Simulation summary

4H-SiC (space group P63mc), Cu on Si's site, 4H polytype, charge -2, spin 1/2, on the hexagonal site of Si, about Cs symmetry, nucleus: C with 4 Si at 1.88 to 1.91 Å, 4.75 Å from the atom with the most spin, mean of 2 alike | HSE06 | A(¹³C) principal value (smallest in magnitude) 5.44 MHz | intermediate-magnitude principal value of the ¹³C hyperfine tensor 5.49 MHz | ¹³C hyperfine tensor eigenvalue with the largest absolute value 16.8 MHz | core spin-polarisation contribution to the ¹³C Fermi contact term -4.08 MHz